DFT results

At the r2SCAN+rVV10 level, the Mg-Sc-Cu-Ga compound MgScCu$_2$Ga$_2$ (space group P$\bar{3}$m1, #164) shows a density of states within about 0.4 eV of the Fermi energy of 0.397 states/eV per atom.
At the AM05 level, Sb substituting for Co in C15 TiCo2 (space group Fd-3m) (1 in 16) shows a density of states within about 0.4 eV of the Fermi energy of 1.391 states/eV per atom.
According to HSE06, a neutral N vacancy (site 2 of 3) in HfTi5C3N3 (space group P4mm) (48-atom cell) has a density of states within about 0.4 eV of the Fermi energy of 0.245 states/eV per atom.
According to rVV10, the hafnium telluride HfTe$_3$ (space group P2$_1$/m, #11) has a density of states within about 0.4 eV of the Fermi energy of 0.360 states/eV per atom.